| Compound | Space group | Case | Functional | Remark | Result |
|---|---|---|---|---|---|
| ZrSiO4 | I41/amd | La on Zr's site next to interstitial H, charge +2, spin 1, about C1 symmetry, nucleus: Zr with 8 O at 2.05 to 2.31 Å, 8.31 Å from the atom with the most spin | HSE06 hybrid DFT | the defect's images may have set the spin's place; the isotropic part is numerically unsure by about 3 MHz; the isotropic part lacks core polarization | ⁹¹Zr Fermi contact term A_iso 5.27 MHz |
| a Si dangling bond (backed by three O) with added F near the interface of SiO2 on Si(001) under 1.5% biaxial tension | - | 3.6 Å into the amorphous SiO2 from interface 2 | r2SCAN meta-GGA | one site in one model; the site was built around H, so may be tight; a lower structure may be missing; not checked against measurements | F binding energy, EF at the top of the Si valence band, reference interstitial F 5.2 Å into amorphous SiO₂, positive when bound 3.75 eV; F binding energy (positive if bound) relative to interstitial F 5.2 Å into amorphous SiO₂, Fermi level at mid-gap of Si 3.50 eV; E_bind(F) referenced to F interstitial 5.2 Å deep in a-SiO₂, EF = EC of Si, positive for binding 3.25 eV |
| fcc platinum | - | Pd–vacancy pair moving on the Pt sublattice, path: the lowest for long-range travel | DFT (PBEsol) | a rival form or path lies close; this method missed its lab check | pressure derivative of the migration barrier, dE_m/dP 2.7 Å^3; rate of change of the diffusion barrier with equibiaxial tensile strain in the (111) plane, lowest value over orientations -58 meV/%; strain derivative of the migration barrier for biaxial strain in the (111) plane (tensile positive), maximum over orientations -19 meV/%; minimum strain derivative of the migration barrier over orientations, uniaxial stress along [100] (tensile strain positive) -103 meV/%; max. dE_m/dε over orientations (uniaxial stress ∥ [100], tensile ε > 0) 45 meV/% |
| gaseous Mg(HCOO)Cp | - | - | ωB97X-D3(BJ) | - | permanent electric dipole moment (μ) 0.26 D |
| Ru (elemental ruthenium) | No. 194 | ordered alloy with W substituting for 1 of 16 Ru atoms, neutral Ru₁₅W supercell, space group P6̄m2 | RPBE | - | average lattice parameter a referred to the host unit cell 2.742 angstrom; average lattice constant ⟨c⟩ in terms of the host cell 4.331 angstrom |
| amorphous In-Ga-Zn oxide (In:Ga:Zn = 3:1:1) | - | O atom (bonded to 2 In and 3 Zn; to 1 In and 3 Zn without the defect; 3.87 Å from the defect) at an O vacancy holding two H (charge +2; as one H on metal and a hydroxyl; the missing O was bonded to 1 In and 2 Ga; nearest metals Ga at 1.9 Å, Ga at 2.2 Å, In at 2.8 Å, In at 3.4 Å and In at 3.5 Å) | LAK on r2SCAN geometries | such values missed their lab check; a learned potential made the glass | ¹⁷O QCC (C_Q) 2.79 MHz |
| rutile tin(IV) oxide | - | point defect Hg_Sn, charge +1, spin 1/2, about C2h symmetry, nucleus: Sn with 6 O at 2.05 to 2.11 Å, 3.65 Å from the atom with the most spin, mean of 4 alike | HSE06 hybrid DFT | the isotropic part lacks core polarization | isotropic component of the tin-119 hyperfine tensor 16.4 MHz; ¹¹⁹Sn dipolar hyperfine coupling T (A∥ = a_iso + 2T) -0.77 MHz |
| an extra Na atom in amorphous GeSe | - | charge +1, mean over cells' lowest sites | r2SCAN meta-GGA | a learned potential made the glass | net atomic charge of Na from Bader analysis 0.85 e; net spin moment 0.0 μ_B |
| transfer of one hydrogen atom from CH₃OH* to the surface, leaving CH₃O*, on Ir(211) initially covered with 1.6 EtCp groups/nm² | - | 1.82 nm² surface supercell | optB88-vdW//rev-vdW-DF2 | the same calculation in rev-vdW-DF2 missed its lab check on clean surfaces' barriers | ETS − EIS, with the adsorbed reactant as initial state 0.42 eV; reverse activation barrier from the separately adsorbed products 1.22 eV |
| 4H-carborundum | - | (Cl_C + Al_Si) complex, 4H polytype, charge +2, on the Si site with 4 C at 1.88 to 1.89 Å and the C site with 4 Si at 1.89 Å, atom: Al with 3 C at 1.91 Å and 1 Cl at 2.38 Å, part of the defect | HSE06 ΔSCF on r2SCAN geometries | such values missed their lab check, which had only other elements | Al 2p BE shift referenced to the aluminum-on-silicon defect with charge -1 1.99 eV |
| HfSiO4 | I41/amd | interstitial N | HSE06 hybrid DFT | a lower state may be missing; this method missed its lab check on levels | E_ZPL (electron capture, initial charge 0) 4.12 eV; reorganization energy for electron capture by the q = 0 defect 1.64 eV; average phonon energy for electron capture in charge state 0 81 meV; Huang–Rhys factor (lower bound) for electron capture in the 0 charge state 20.4; classical electron capture barrier ΔEb (initial charge 0) 0.94 eV; emission maximum assuming radiative electron capture by a center of charge 0 2.48 eV |
| diffusion of the pair of substitutional Si and a vacancy on Cu sites along the (211) twin boundary in θ-CuAl2 | - | - | r2SCAN meta-GGA | not checked against measurements; a path might leave an antisite behind; a lower path may exist | diffusion barrier along [011̄] 1.66 eV; Em (in-plane, ⊥ [011̄]) 1.66 eV; lowest-direction migration energy relative to bulk 0.60 eV; migration barrier in the easiest direction minus the bulk's, plus the segregation energy 0.07 eV |
| non-crystalline In-Ga oxide of metal composition In:Ga = 1:1 | - | O atom (of those within 4 Å) whose 1s level changes most at an O vacancy (charge 0) | r2SCAN with half a core hole | such values missed their lab check; a learned potential made the glass; some sites may ionize in a larger cell; some sites aren't minima in HSE06; some sites include a lasting rearrangement of the glass | shift in the centre of gravity of the O K-edge absorption with respect to the same atom in the absence of the defect, mean across the 3 sites with 2 In and 2 Ga bonded neighbours -0.46 eV; shift of the O K-edge absorption centroid relative to the same atom without the defect, mean over the 3 sites bonded to 3 In 0.06 eV; shift in the centre of gravity of the O K-edge absorption with respect to the same atom in the absence of the defect, mean across the 3 sites with 3 In and 1 Ga bonded neighbours -0.34 eV; shift in the centre of gravity of the O K-edge absorption with respect to the same atom in the absence of the defect, mean across the 5 sites with 1 In and 2 Ga bonded neighbours 0.02 eV |
| MeCpH adsorbed on Rh(100) | - | MeCpH: 1-methylcyclopentadiene | rev-vdW-DF2 | - | shortest C–Rh bond length between adsorbate and surface 2.12 angstrom; shortest H–Rh bond length between adsorbate and surface 1.88 angstrom; maximum C-C bond length within the adsorbate 1.53 angstrom; d_C–H of the adsorbed species 1.16 angstrom |
| α-cristobalite SiO2(101) with 4.9 single silanols per nm² | - | C atom (in C12H14O3Y; bonded to H, O, 2 C and Y) of the adsorbed product of the step O-Y(MeCp)2* + O3 → O-Y(MeCp)(MeCpO3)* (earlier: Y(MeCp)3 binds at O-H and loses MeCp as MeCpH), coverage 0.61 per nm² | HSE06 ΔSCF on r2SCAN+rVV10 geometries | its lab check passed, but had no case like this; the product may have lower forms | binding energy Eb of the carbon 1s level with respect to the vacuum level of the surface without adsorbates (calibrated to one measured line) 291.73 eV |
| non-crystalline In-Ga oxide of metal composition In:Ga = 1:5 | - | O atom (bonded to 1 In and 2 Ga; 3.77 Å from the defect) at interstitial H (charge -1; as a hydroxyl; nearest metals Ga at 2.2 Å, Ga at 2.4 Å, In at 2.7 Å, In at 3.0 Å and Ga at 3.2 Å) | HSE06 on r2SCAN geometries | such values missed their lab check; a learned potential made the glass; metals trap two of the electrons, and in HSE06 such forms are almost never as stable as charge +1; includes a lasting rearrangement of the glass; the sign means little, as η is near 1 | ¹⁷O QCC (C_Q) 4.61 MHz |
| TaTiN₂ | No. 141 | point defect Oᵢ, most stable site, O next to 2 Ti and 2 Ta and 4 N, O taken from H2O with release of H2 | r2SCAN meta-GGA | not checked against measurements; the real crystal is probably full of vacancies, unlike this ideal one | dissolution energy neglecting zero-point vibrations 3.22 eV; heat of solution with zero-point correction 3.04 eV |
| Cl–Si(100)(2×1) with one Si–Cl bond per dimer atom | - | surface Si atom (bonded to Cl and 2 Si, and to O of the adsorbate; 1.9 Å below the adsorbate-free surface's top heavy atom; one of 2 alike) beside reacted SOCl2 (split into Cl2S (with no bond to the surface) and O (on Si)), adsorbed at an areal density of 0.85/nm² | r2SCAN ΔSCF on r2SCAN+rVV10 geometries | its lab check passed, but had no case like this; other products may be lower | binding energy Eb of the silicon 2p3/2 level with respect to the vacuum level of the surface without adsorbates (calibrated to one measured line) 106.60 eV; XPS chemical shift of Si 2p3/2 from the substrate component 1.68 eV; initial-state Si 2p3/2 chemical shift referenced to the substrate signal 1.05 eV; final-state (screening) contribution to the Si 2p3/2 binding energy shift from the substrate line 0.63 eV |
| a-Si₂N₂O carrying 1.7 NH₂, 3.4 OH and 3.4 NH groups per square nanometre | - | surface O atom (bonded to H and Si, and to Al of the adsorbate; donating an H bond to N; 0.9 Å below the adsorbate-free surface's top heavy atom) beside intact adsorbed AlMe3, adsorbed at an areal density of 0.85/nm² | r2SCAN+rVV10 | one small patch, and a learned potential made the glass; the surface is metastable, as it has a lower form | bond distance R(O–H) 1.00 angstrom; bond distance R(O–Si) 1.69 angstrom; length of the O-Al bond to the adsorbed species 1.96 angstrom; H-to-acceptor separation in the H bond donated to nitrogen 1.92 angstrom |
| anatase TiO2 with 3 P for Ti and 1 Li for Ti in 16 formula units | - | lowest arrangement found, stress-free, space group P1, the ideal anatase cell's axes a ≤ b | r2SCAN+rVV10 | not checked against measurements; includes local shifts around the defects | average polar displacement of Ti along a 0.022 angstrom; mean polar displacement Δ_Ti along b 0.008 angstrom; mean Ti polar displacement along the c axis 0.042 angstrom; polarization P from ionic displacements and formal charges 9.5 μC/cm² |
| hydroxylated wurtzite ZnO(0001) surface with a bridging OH density of 5.6 nm⁻² | - | reaction OH* + EtSH → SEt* + H2O (surface group's replacement), surface cell area 1.08 nm² | ωB97M-V//r2SCAN+rVV10 | not checked against measurements; a higher saddle may lie on the way; the polar slab has an unscreened field; the product isn't quite the equation's; the saddle covers only a later part of the step; the saddle covers only part of the step | reverse barrier from the adsorbed products 0.03 eV |
| hexagonal lanthanum sesquioxide | - | (Vac_O + F_O) complex, charge -3, spin 1, on the O site with 6 La at a mean 2.73 Å and the O site with 4 La at a mean 2.39 Å, about C1 symmetry, nucleus: O with 4 La at 2.36 to 2.45 Å, 5.97 Å from the atom with the most spin | HSE06 hybrid DFT | the ground state is unsure | ¹⁷O isotropic hyperfine coupling constant -3.86 MHz; axial component of the ¹⁷O hyperfine tensor, (A∥ − A_iso)/2 -0.40 MHz; Voronoi spin population of the atom 0.007 electrons; s-orbital spin population in the atom's PAW sphere 0.001 electrons; PAW-sphere p spin population of the atom 0.003 electrons |
| initially clean Ge(100)-p(2×2) (asymmetric dimers) with 9.4 F/nm² added | - | recoil ejection of GeF from the surface, collective outward surface-normal kick of GeF, 2 Ge-Ge and 2 Ge-F substrate bonds, Ge 1.73 Å below the highest atom, 1.28 nm² cell, 0 K | r2SCAN molecular dynamics | this method missed its lab check on differences between elements' cohesive energies; the threshold for a recoil of one of its atoms alone could be quite different | Eth for recoil ejection 5.72 eV; Eth(recoil)/E_removal(frozen atoms) 1.10 |
| RuCp2 adsorbed on AlN(10-10), with one F on each top Al and one H on each top N | - | coverage 1.08 per nm², intact | r2SCAN+rVV10 | - | shortest nonbonded C···H distance between adsorbate C and surface H 2.42 angstrom; maximum change in C–C bond length upon adsorption 0.011 angstrom |
| MgO (magnesium monoxide) | No. 225 | (Li_Mg + B_Mg) complex, charge -1, spin 1/2, about Cs symmetry, nucleus: O with 5 Mg at 1.96 to 2.05 Å, 2.75 Å from the atom with the most spin | HSE06 hybrid DFT | - | ¹⁷O isotropic hyperfine coupling constant -45.6 MHz; axial component of the ¹⁷O hyperfine tensor, (A∥ − A_iso)/2 -4.72 MHz; ¹⁷O CQ 1.60 MHz; EFG asymmetry parameter η 0.13; Voronoi spin population of the atom 0.043 electrons; s-orbital spin population in the atom's PAW sphere 0.005 electrons |
| BN | F-43m | recoiling B atom, bonded to 4 N, 184-atom cell at 0 K, kicked along [-1 -0.72 0.65], 11° from pointing at a bonded neighbour, on a line that passes 0.3 Å from the N atom 1.5 Å ahead, one trajectory after a recoil of 35.7 eV | r2SCAN molecular dynamics | - | time at which the potential energy reaches its maximum 24.2 fs; distance of the primary knock-on atom (PKA) from its initial position when the potential energy is highest 0.81 angstrom; minimum B–B distance reached in the cell 1.83 angstrom; d_min(B–N) reached in the cell 0.89 angstrom; minimum N–N distance reached in the cell 1.22 angstrom |
| gaseous Fe(CO)3(PF3) | - | name: tricarbonyl(trifluorophosphine)iron | ωB97M-V//ωB97X-D3(BJ) | a ground state's spin is unsure | cation energy change on optimisation from the neutral molecule's geometry -0.97 eV; energy of the relaxed anion relative to the anion at the neutral geometry -0.67 eV |
| splitting of Si(CH₃)₃-NHSiH₃ (model cluster for SiCN) at its Si–N bond by the HF₂⁻ anion together with the NH₄⁺ cation in aqueous medium | - | direct reaction with 1 M pre-associated etchant without forming an adduct, 3 extra explicit solvent waters | ωB97M-V/SMD//B3LYP-D4 | this method missed its lab check; ωB97M-V's Si-N barriers are far below those from measured etch rates | gas-phase electronic energy component of the Gibbs free energy of activation at 25 °C 63.6 kJ mol⁻¹; solvation contribution to the Gibbs free energy of activation (implicit solvent, 25 °C) -62.6 kJ mol⁻¹; zero-point correction to the Gibbs free energy barrier at 25 °C 12.2 kJ mol⁻¹; thermal enthalpy correction to ΔG‡ (excluding ZPE) at 25 °C 2.1 kJ mol⁻¹; entropic contribution (−TΔS‡) to the Gibbs free energy of activation at 25 °C 47.0 kJ mol⁻¹ |
| HfO2 | Pca21 | Si on Hf's site, net spin 1 μB at charge -1 and 0 μB at charge -2 | DD-r2SCAN | - | ΔQ (-1/-2) 2.53 amu^½ Å; maximum atomic displacement between charge states -1 and -2 0.17 angstrom |
| tetragonal strontium titanium trioxide | No. 140 | point defect Ag_Ti, overall spin moment 2 μB when the defect charge is -1, 1 μB when it is -2 | HSE06 hybrid DFT | depends on the cell's size; may include a distortion of the host itself; such values missed their lab check | Franck–Condon relaxation energy in charge state -1 after a vertical transition from charge state -2 1.00 eV; HR factor, q = -1, starting at the q = -2 geometry 34; effective harmonic phonon energy of the q = -1 potential energy curve in the -1/-2 configuration coordinate diagram 22 meV; Franck–Condon relaxation energy in charge state -2 after a vertical transition from charge state -1 1.05 eV; HR factor, q = -2, starting at the q = -1 geometry 36; effective harmonic phonon energy of the q = -2 potential energy curve in the -1/-2 configuration coordinate diagram 22 meV |
| amorphous Ga-Zn oxide (Ga:Zn = 1:1) | - | Ga atom (with a share of the trapped electrons; neighbours O at 1.87, 1.90 and 1.93 Å; nearest metal Zn at 2.43 Å; 4.28 Å from the defect) at an O vacancy holding one H (charge -1; as H on metal; the missing O was bonded to 1 Ga and 3 Zn; nearest metals Zn at 1.7 Å, Zn at 1.9 Å, Ga at 2.2 Å, Zn at 2.6 Å and Ga at 3.2 Å) | LAK on r2SCAN geometries | such values missed their lab check; a learned potential made the glass; metals trap two of the electrons | ⁷¹Ga quadrupolar coupling constant C_Q -24.1 MHz; EFG asymmetry parameter η 0.46 |
| Zn diffusion along the coincidence-site-lattice interface between Cu(111) and N-terminated WC-structured TaN(0001) | - | 4:3 supercell match, relative rotation 30°, with the strain (-0.6% and -0.6%) applied to TaN | RPBE | the same calculation in r2SCAN missed its lab check; an idealized interface | energy penalty for substitutional occupancy by Zn relative to its most stable state there 0.00 eV; relative energy of the substitutional Zn–vacancy pair on Cu sites, referenced to the most stable Zn state there 0.13 eV |